Task: estimate the r²SCAN+rVV10 shifted to the HSE06 gap result for monoclinic C₁₄H₁₂F₂MgO₆ (P2₁/c).
Answer: refractive index (589 nm, 19° from c) 1.48, n_b(589 nm) 1.81 and refractive index at 589 nm in a direction 30° from the a axis 1.91

Q: What does r²SCAN+rVV10 shifted to the HSE06 gap give for tetragonal Cs₂AmCl₄ (I4/mmm)?
A: The n_⊥c (λ = 589 nm) is 1.98 and the refractive index n_c at 589 nm is 1.75.